Calculated properties

crystal & symmetry & method & result \\
\hline
Fe2RhPt & I4/mmm & r2SCAN & calculated energy gap 0.0 eV \\
TiCu2Al3 & Cmmm & r2SCAN & Im ε_inter at ħω = 3 eV 17; Im ε_inter at ħω = 5 eV 10 \\